Cl4 Li1 Tl1 (I-4, no. 82) by r²SCAN+rVV10, under hydrostatic pressure → B (hydrostatic compression) 13 GPa
F6 Ga1 Lu1 (R-3, no. 148) by r²SCAN, under hydrostatic pressure → B (hydrostatic compression) 10 GPa
Li1 Mg1 P3 Zn3 (Cm, no. 8) by r²SCAN+rVV10, under hydrostatic pressure → B (hydrostatic compression) 72 GPa
Au1 O8 Se2 Tl1 (C2/m, no. 12) by r²SCAN+rVV10, under hydrostatic pressure → B (hydrostatic compression) 31 GPa
CaMg2Sb2 (P-3m1) by r²SCAN, under hydrostatic pressure → B (hydrostatic compression) 43 GPa